Simulation summary

compound  symmetry  functional  remark  B0 [GPa]
Ta3NbW2  P4/mmm  HSE  -  230
Sr2TlInCl6  R3  MACE-MPA-0 (machine-learned potential)  -  18
Zr3Ti3Sn2Si  P-62m  GGA-PBEsol  -  125
ScZrRh2  P4/mmm  MACE-MPA-0 (machine-learned potential)  -  141
Mg2Al5In  C222  PET-OMat-S (machine-learned potential)  -  57
BaCaOsO6  P3  GGA-PBEsol  -  79
Ca2AuZn3  Cm  PET-OMat-S (machine-learned potential)  -  46
Ir4PdPt3  I4/mmm  PET-OMat-S (machine-learned potential)  -  273
TlAu2Sb  R-3m  PET-OMAD-S (machine-learned potential)  -  61
MgBeGeSiAs4  I-4  GGA-PBEsol  -  68
Sr2ZnPbS4  P2/m  GGA-PBEsol  -  47
NaLiAu2Pb2Te4  P2  PET-MAD-S 1.6 (machine-learned potential)  -  26
CaSn2Se3  Immm  PET-OMat-S+D3(BJ) (machine-learned potential)  -  52
Ag4Al  I4/m  r²SCAN  -  106
NbW3  P4/mmm  DFT-LDA  -  300
CsGaSbH  P3m1  GGA-PBEsol  -  27
Sc6NiRu2Ir3  C2/m  GGA-PBEsol  doubtful: it relaxed to a cell whose proportions differ from the given one's by over 8%  165
SnHfO3  R3m  PET-MAD-S 1.6+D3(BJ) (machine-learned potential)  -  132
BaSrH3I  C2/m  PET-OMat-S (machine-learned potential)  -  29
ZrMo3Ga2C2  P3m1  GGA-PBEsol  -  191
Ti6N  P-31m  HSE  -  153
Cu6AuAl  P-6m2  GGA-PBEsol  -  161
V5RhZn2  P-4m2  GGA-PBEsol  -  197
V2Ru3  I4/mmm  PET-OMat-S (machine-learned potential)  -  231
HfScB4  P6/mmm  PET-OMAD-S (machine-learned potential)  -  200
Hf3VP4  P3m1  SevenNet-l3i5 (machine-learned potential)  -  139
CsGaBr3  C2/m  PET-OMat-S (machine-learned potential)  -  5
Ag3Tl3Te4Se2  C2/m  GGA-PBEsol  -  54
InAlMo2O8  P-3m1  GGA-PBEsol  -  45
MgPt2In  I4/mmm  PET-OMat-S (machine-learned potential)  -  135
InAlPSb  Pmc21  HISS+SOC  -  68
Ga2STe2  Imm2  GGA-PBEsol  -  27